DFT results

* ordered Mg0.5Zn0.5S (space group #115), -1% biaxial strain in the (001) plane: OFR2 energy relative to the unstrained cell 0.638 meV/atom, mean in-plane stress, positive in tension -0.765 GPa
* Pb2TlKCl6 (space group #146), +3% biaxial strain in the (10-10) plane: DFT (PBEsol) energy relative to the unstrained cell 3.679 meV/atom, mean in-plane stress, positive in tension 0.617 GPa
* monoclinic WO3 (space group #14), +2% uniaxial strain along [010]: PET-MAD-S 1.6 (machine-learned potential) energy relative to the unstrained cell 0.788 meV/atom, uniaxial stress, positive in tension 1.014 GPa
* CuPtLa2 (space group #38), -1.2% biaxial strain in the (100) plane: MACE-MPA-0 (machine-learned potential) energy relative to the unstrained cell 1.109 meV/atom, mean in-plane stress, positive in tension -0.587 GPa
* wurtzite SiC, +1.2% uniaxial strain along [1-100]: DFT (PBEsol) energy relative to the unstrained cell 2.103 meV/atom, uniaxial stress, positive in tension 5.635 GPa
* Sr2RuH6 (space group Fm-3m), +1% biaxial strain in the (001) plane: r2SCAN meta-GGA energy relative to the unstrained cell 0.921 meV/atom, mean in-plane stress, positive in tension 1.193 GPa
* Mg3Zn2O5 (space group R-3m), +1.6% biaxial strain in the (0001) plane: DFT (PBEsol) energy relative to the unstrained cell 5.089 meV/atom, mean in-plane stress, positive in tension 5.524 GPa
* ZrBaO3 (space group #140), +3% shear strain between [110] and [001]: r2SCAN meta-GGA energy relative to the unstrained cell 3.709 meV/atom, shear stress 2.679 GPa